* Ag 2-atom cluster supported on TiN(111) with a complete F layer occupying the next layer of N sites, without surface reaction: DFT (PBEsol) (remark: the same calculation in r2SCAN+rVV10 missed its lab check; an idealized termination) energy of the heaped or upright form less the flat-lying form -0.05 eV
* Cu3/Pt(111), without surface reaction: RPBE (remark: the same calculation in r2SCAN+rVV10 missed its lab check) energy of the heaped or upright form less the flat-lying form 1.06 eV
* adsorbed Rh6 cluster on the basal plane of monolayer 1T-SnS2, without surface reaction: r2SCAN+rVV10 (remark: this method missed its lab check; a larger cell may hold a lower, longer shape; rests on an intact structure that is metastable against reacting with the surface; the flat form isn't level) energy of the heaped or upright form less the flat-lying form -0.77 eV
* Al_5 cluster on the clean GaN(10-10) surface, without surface reaction: rev-vdW-DF2 (remark: the same calculation in r2SCAN+rVV10 missed its lab check) energy of the heaped or upright form less the flat-lying form 1.18 eV
* Rh_4 cluster on the clean AlN(10-10) surface, without surface reaction: HSE06+D3(BJ)//r2SCAN+rVV10 (remark: the same calculation in r2SCAN+rVV10 missed its lab check; a larger cell may hold a lower, longer shape) energy of the heaped or upright form less the flat-lying form 0.16 eV
* W6/Cu(100), without surface reaction: r2SCAN+rVV10 (remark: this method missed its lab check; rests on an intact structure that is metastable against reacting with the surface) energy of the heaped or upright form less the flat-lying form 0.29 eV
* Cu6 cluster adsorbed on monolayer WSe2, without surface reaction: rev-vdW-DF2 (remark: the same calculation in r2SCAN+rVV10 missed its lab check) energy of the heaped or upright form less the flat-lying form -0.13 eV
* Al6/Mo(110), without surface reaction: RPBE (remark: the same calculation in r2SCAN+rVV10 missed its lab check) energy of the heaped or upright form less the flat-lying form 0.92 eV
* 5-atom tantalum nucleus on the graphene surface, without surface reaction: rev-vdW-DF2 (remark: the same calculation in r2SCAN+rVV10 missed its lab check) energy of the heaped or upright form less the flat-lying form -2.26 eV
* Au3/Rh(111), without surface reaction: RPBE (remark: the same calculation in r2SCAN+rVV10 missed its lab check) energy of the heaped or upright form less the flat-lying form 0.59 eV
* Rh_3 cluster on the clean ZrN(100) surface, without surface reaction: RPBE (remark: the same calculation in r2SCAN+rVV10 missed its lab check; the program warned about an electronic state) energy of the heaped or upright form less the flat-lying form 0.53 eV
* zinc cluster (n = 6) on a bare alpha-phase Al2O3(0001) substrate, without surface reaction: r2SCAN+rVV10 (remark: this method missed its lab check; the flat form isn't level) energy of the heaped or upright form less the flat-lying form 0.78 eV
* molybdenum cluster (n = 2) on a bare alpha-phase MoO3(010) substrate, without surface reaction: HSE06+D3(BJ)//r2SCAN+rVV10 (remark: the same calculation in r2SCAN+rVV10 missed its lab check; an atom lies within the surface; the program warned about an electronic state) energy of the heaped or upright form less the flat-lying form -0.09 eV
* Ni6/Ru(0001), without surface reaction: r2SCAN+rVV10 (remark: this method missed its lab check) energy of the heaped or upright form less the flat-lying form 1.31 eV
* 6-atom Cu cluster on bare Si0.5Ge0.5(100), with buckled dimers (p(2×2)), without surface reaction: r2SCAN+rVV10 (remark: this method missed its lab check; an atom lies within the surface) energy of the heaped or upright form less the flat-lying form 0.25 eV
* Ag_5 cluster on the bare (0001) surface of θ-TaN with Ta as the outermost layer, without surface reaction: r2SCAN+rVV10 (remark: this method missed its lab check; the slab's magnetism may be an artefact) energy of the heaped or upright form less the flat-lying form 1.19 eV